Simulation summary

| Crystal | Symmetry | System | Method | Remark | Result |
|---|---|---|---|---|---|
| uncovered, distorted (100) face of TaN in its cubic phase | - | C atom (bonded to 2 H and 2 C; 2.7 Å above the adsorbate-free surface's top heavy atom) of intact adsorbed Ru(EtCp)2, coverage = 0.65/nm2 | r²SCAN on r²SCAN+rVV10 geometries | the thin slab distorts; the surface is metastable, as it has a lower form; a lower magnetic state wasn't used; partly dissociated, with a bond stretched by over 18%; a bond of the surface opens | Bader charge of C (ground state) 0.11 e; Bader charge of C (with the core hole, counting its charge) -1.06 e; adsorbate's gain of Bader electrons with the core hole (which overstates the charge transfer) 0.61 |
| hydroxylated h-La2O3(0001) with 10.0 OH nm⁻² | - | C atom (in C8H20N2OTa; bonded to N and 3 C) of the adsorbed product of the step O-Ta(NtBu)(NEt2)2* + H2O → O-Ta(NtBu)(NEt2)(OH)* + HNEt2 (earlier: Ta(NtBu)(NEt2)3 binds at O-H and loses NEt2 as HNEt2), coverage = 0.83/nm2 | r²SCAN on r²SCAN+rVV10 geometries | one of several forms of this termination; the surface is metastable, as it has a lower form; the product may have lower forms | Bader charge of C (ground state) 0.53 e |
| fluorinated anatase TiO2(101), with 5.2 terminal F and 5.2 bridging F per nm² | - | C atom (bonded to 3 H and C) of intact adsorbed EtOH, coverage 0.86 per nm² | r²SCAN on r²SCAN+rVV10 geometries | - | Bader charge of C (ground state) 0.05 e; Bader charge of C (with the core hole, counting its charge) -1.10 e; adsorbate's gain of Bader electrons with the core hole (which overstates the charge transfer) 0.11 |
| beta-Si3N4 (0001) (clean surface) | - | C atom (in C5HF6O2; bonded to O and 2 C, and to N of the surface; one of 2 alike) of reacted hexafluoroacetylacetone (enol) (split into C5HF6O2 (on N and Si) and H (on N)), coverage = 0.67/nm2 | r²SCAN on r²SCAN+rVV10 geometries | the surface is metastable, as it has a lower form; other products may be lower | Bader charge of C (ground state) 0.88 e; Bader charge of C (with the core hole, counting its charge) -0.15 e; adsorbate's gain of Bader electrons with the core hole (which overstates the charge transfer) 0.73; range of the initial-state C 1s shifts over the like atoms (highest less lowest) 0.07 eV |
| 4H-SiC | P63mc | Al on Si's site next to B on Si's site, 4H polytype, charge 0, on the Si site with 4 C at 1.88 to 1.89 Å and the Si site with 4 C at 1.89 to 1.90 Å | r²SCAN | - | Bader charge of C (one atom 3.3 Å from the defect's centre) -2.77 e; Bader charge of Si (mean over 2 atoms 3.9 Å from the defect's centre) 2.70 e; Bader charge of Si (one atom 4.4 Å from the defect's centre) 2.73 e; Bader charge of C (mean over 2 atoms 4.5 Å from the defect's centre) -2.66 e |
| additional C atom in a-W2C | - | one supercell, lowest-energy site, W at 2.03, 2.07, 2.09, 2.12 and 2.18 Å | r²SCAN | a learned potential made the glass | Bader charge of C -1.43 e; rough partial volume of C 5.7 Å³; largest displacement of a host atom (one of C) 0.22 Å |
| additional C atom in a-Ti42C17N41 | - | in one cell, at the highest saddle of the easiest endless path, with nearby atoms N 2.03, Ti 2.05, Ti 2.08, Ti 2.10, Ti 2.21, N 2.27, Ti 2.30 Å away | r²SCAN | a learned potential made the glass | Bader charge of C -1.25 e; rough partial volume of C 6.3 Å³; largest displacement of a host atom (one of N) 0.96 Å |
| hydroxylated β-Ga2O3(010) surface with 5.8 terminal and 5.8 bridging OH groups per nm² | - | C atom (in C2H5O; bonded to 2 H, O and C) of the adsorbed product of the step OH* + EtOH → OEt* + H2O, coverage = 0.73/nm2 | r²SCAN on r²SCAN+rVV10 geometries | the product may have lower forms | Bader charge of C (ground state) 0.57 e; Bader charge of C (with the core hole, counting its charge) -0.56 e; adsorbate's gain of Bader electrons with the core hole (which overstates the charge transfer) 0.17 |
| bare (100)-oriented germanium surface with asymmetric dimers in a primitive (2×2) pattern | - | C atom (in C2H5; bonded to 2 H and C, and to Ge of the surface) of reacted AlEt3 (split into C4H10Al (on Ge) and C2H5 (on Ge)), coverage = 0.78/nm2 | r²SCAN on r²SCAN+rVV10 geometries | other products may be lower | Bader charge of C (ground state) -0.35 e; Bader charge of C (with the core hole, counting its charge) -1.18 e; adsorbate's gain of Bader electrons with the core hole (which overstates the charge transfer) 0.45 |
| aminated monoclinic HfO2(001) with 3.8 × 10¹⁴ cm⁻² bridging NH2 and 3.8 × 10¹⁴ cm⁻² bridging OH | - | C atom (in C6O6W; bonded to O and W; C-O 1.15 Å, C-W 2.05 Å; one of 4 alike) of reacted W(CO)6 (turned into C6H2NO6W (with NH2 from the slab, on Hf)), coverage = 0.95/nm2 | r²SCAN on r²SCAN+rVV10 geometries | the surface is metastable, as it has a lower form; other products may be lower | Bader charge of C (ground state) 0.85 e; Bader charge of C (with the core hole, counting its charge) 0.30 e; adsorbate's gain of Bader electrons with the core hole (which overstates the charge transfer) 0.16; range of the initial-state C 1s shifts over the like atoms (highest less lowest) 0.11 eV |
| unfunctionalized (10-10) face of ZnO in the wurtzite structure | - | C atom (bonded to 3 H and C) of intact adsorbed EtSH, coverage = 0.75/nm2 | r²SCAN on r²SCAN+rVV10 geometries | at best metastable, as a reacted form is lower | Bader charge of C (ground state) -0.04 e; Bader charge of C (with the core hole, counting its charge) -1.13 e; adsorbate's gain of Bader electrons with the core hole (which overstates the charge transfer) 0.13 |
| amorphous Al2O3 with 7.2 F per nm² | - | C atom (bonded to 3 H and C; one of 3 alike) of intact adsorbed GaEt3, coverage 0.90 per nm² | r²SCAN on r²SCAN+rVV10 geometries | one small patch, and a learned potential made the glass; the surface is metastable, as it has a lower form; a bond of the surface opens | Bader charge of C (ground state) 0.12 e; Bader charge of C (with the core hole, counting its charge) -1.09 e; adsorbate's gain of Bader electrons with the core hole (which overstates the charge transfer) 0.10; range of the initial-state C 1s shifts over the like atoms (highest less lowest) 0.09 eV |